Calculated properties

Bis(acetylacetonato)dicarbonylruthenium adsorbed on OH- and NH-terminated β-Si₃N₄(0001) (6.0 OH/nm², 6.0 NH/nm²) (1.50 nm² surface unit cell, gas-phase pressure of 10 Pa) was studied in transition-state theory on r²SCAN+rVV10 (remark: not checked against measurements; the slab has a lower form), where its log10 of the equilibrium fractional coverage by the intact molecule, ignoring reactions (250 °C) equals -7.7.

Methoxytrimethylsilane adsorbed on amorphous HfO₂ surface with an OH density of 6.7 nm⁻² (1.19 nm² surface unit cell, gas-phase pressure of 10 Pa) was studied in transition-state theory on HSE06-D3(BJ)//r²SCAN+rVV10 (remark: not checked against measurements; one patch of a glass that a learned potential made), where its log10 of the equilibrium fractional coverage by the intact molecule, ignoring reactions (250 °C) equals -2.1.

Within transition-state theory on rev-vdW-DF2//r²SCAN+rVV10, RuO4 adsorbed on a full inhibitor layer of butyltrihydroxysilane (bound by Si(nBu)(OH)3 → SiC4H11O3* + H*; 2.8 per nm²) on methylated amorphous SiO2 (a model of SiOCH), with 2.8 Si-CH3 and 1.4 OH per nm² (1.45 nm² cell, gas at 10 Pa) (remark: not checked against measurements; one patch of a glass that a learned potential made; the slab may have a lower form; with estimated vibrations) is found to have a log10 of the equilibrium fractional coverage by the intact molecule, ignoring reactions (250 °C) of -8.2.

Dicarbonyl(methylcyclopentadienyl)(nitrosyl)molybdenum adsorbed on a full inhibitor layer of acetic acid (bound by AcOH + OH* → C2H3O2* + H2O; 5.4 per nm²), less one molecule per cell, on amorphous Al₂O₃ surface with an OH density of 7.2 nm⁻² (1.11 nm² surface unit cell, gas-phase pressure of 10 Pa) was studied in transition-state theory on ωB97M-V//r²SCAN+rVV10 (remark: not checked against measurements; one patch of a glass that a learned potential made; the reference layer relaxed to a lower form; the slab has a lower form; with estimated vibrations), where its log10 of the equilibrium fractional coverage by the intact molecule, ignoring reactions (250 °C) equals -4.6.

Bis(cyclopentadienyl)ruthenium adsorbed on a full inhibitor layer of acetic acid (bound by AcOH → C2H3O2* + ½ H2; 6.7 per nm²), less one molecule per cell, on clean copper (111) surface (1.48 nm² surface unit cell, gas-phase pressure of 10 Pa) was studied in transition-state theory on optB88-vdW//r²SCAN+rVV10 (remark: not checked against measurements; with estimated vibrations), where its log10 of the equilibrium fractional coverage by the intact molecule, ignoring reactions (250 °C) equals -6.1.

Within transition-state theory on rev-vdW-DF2//r²SCAN+rVV10, tricarbonyl(trimethylenemethane)ruthenium adsorbed on a full inhibitor layer of bis(dimethylamino)dimethylsilane (bound by SiMe2(NMe2)2 → SiC4H12N* + C2H6N*; 1.3 per nm²), less one molecule per cell, on bare C54-TiSi2(001) (1.57 nm² cell, gas at 10 Pa) (remark: not checked against measurements; the slab has a lower form; with estimated vibrations) is found to have a log10 of the equilibrium fractional coverage by the intact molecule, ignoring reactions (250 °C) of 0.0.

Within transition-state theory on HSE06-D3(BJ)//r²SCAN+rVV10, HfCl4 adsorbed on a full inhibitor layer of butylphosphonic acid (bound by BuPO3H2 + OH* → PC4H10O3* + H2O; 5.6 per nm²) on Cu2O(100) with 5.6 bridging OH per nm² (a model of copper's native oxide) (1.43 nm² cell, gas at 10 Pa) (remark: not checked against measurements; with estimated vibrations) is found to have a log10 of the equilibrium fractional coverage by the intact molecule, ignoring reactions (250 °C) of -9.9.

Within transition-state theory on optB88-vdW//r²SCAN+rVV10, butanal adsorbed on W native oxide, modeled as a-WO₃ with 4.1 OH/nm² (1.46 nm² surface unit cell, gas-phase pressure of 10 Pa) (remark: not checked against measurements; one patch of a glass that a learned potential made) is found to have a log10 of the equilibrium fractional coverage by the intact molecule, ignoring reactions (250 °C) of -2.7.

PH3 adsorbed on Si(100)-2×1:Cl, with a single Cl on every dimer atom (1.18 nm² surface unit cell, gas-phase pressure of 10 Pa) was studied in transition-state theory on rev-vdW-DF2//r²SCAN+rVV10 (remark: not checked against measurements), where its log10 of the equilibrium fractional coverage by the intact molecule, ignoring reactions (250 °C) equals -8.5.

Within transition-state theory on r²SCAN+rVV10, MoO2Cl2 adsorbed on a full inhibitor layer of 1,3-dimethylimidazol-2-ylidene (bound by IMe → C5H7N2* + ½ H2; 3.4 per nm²) on bare TiN(100) surface (1.78 nm² surface unit cell, gas-phase pressure of 10 Pa) (remark: not checked against measurements; its electronic state is in doubt; with estimated vibrations) is found to have a log10 of the equilibrium fractional coverage by the intact molecule, ignoring reactions (400 °C) of 0.0.

Within transition-state theory on r²SCAN+rVV10, Mo(CO)6 adsorbed on a full inhibitor layer of pyrrole (bound by pyrrole → C4H4N* + ½ H2; 4.6 per nm²) on bare Mo(110) (1.54 nm² cell, gas at 10 Pa) (remark: not checked against measurements; with estimated vibrations) is found to have a log10 of the equilibrium fractional coverage by the intact molecule, ignoring reactions (250 °C) of -7.6.

Within transition-state theory on r²SCAN+rVV10, TiCl4 adsorbed on a full inhibitor layer of (dimethylamino)trimethylsilane (bound by SiMe3(NMe2) → SiC5H14N* + ½ H2; 1.9 per nm²), less one molecule per cell, on bare Ru(0001) (1.57 nm² cell, gas at 10 Pa) (remark: not checked against measurements; with estimated vibrations) is found to have a log10 of the equilibrium fractional coverage by the intact molecule, ignoring reactions (250 °C) of 0.0.

RuO4 adsorbed on hydroxylated wurtzite ZnO(0001) (5.6 bridging OH/nm²) (1.08 nm² surface unit cell, gas-phase pressure of 10 Pa) was studied in transition-state theory on HSE06-D3(BJ)//r²SCAN+rVV10 (remark: not checked against measurements; includes a rearrangement of the surface; the polar slab has an unscreened field), where its log10 of the equilibrium fractional coverage by the intact molecule, ignoring reactions (250 °C) equals -4.6.

Within transition-state theory on ωB97M-V//r²SCAN+rVV10, Ge2H6 adsorbed on Ge(100)-(2×1), with one H on each dimer atom (1.28 nm² cell, gas at 10 Pa) (remark: not checked against measurements) is found to have a log10 of the equilibrium fractional coverage by the intact molecule, ignoring reactions (250 °C) of -7.6.

Within transition-state theory on HSE06-D3(BJ)//r²SCAN+rVV10, H2O adsorbed on a full inhibitor layer of acetylacetone (enol) (bound by Hacac + OH* → C5H7O2* + H2O; 2.8 per nm²) on w-CoO(0001) with a bridging OH density of 5.7 × 10¹⁴ cm⁻² (Co native oxide model) (1.40 nm² surface unit cell, gas-phase pressure of 10 Pa) (remark: r2SCAN+rVV10 missed its lab check on layers' densities and losses; includes a rearrangement of the surface) is found to have a log10 of the equilibrium fractional coverage by the intact molecule, ignoring reactions (250 °C) of -4.3.

(cyclopentadienyl)tris(dimethylamido)hafnium adsorbed on a full inhibitor layer of butylamine (bound by BuNH2 → C4H10N* + ½ H2; 6.1 per nm²) on bare W(110) (1.48 nm² cell, gas at 10 Pa) was studied in transition-state theory on r²SCAN+rVV10 (remark: not checked against measurements; with estimated vibrations), where its log10 of the equilibrium fractional coverage by the intact molecule, ignoring reactions (250 °C) equals -10.2.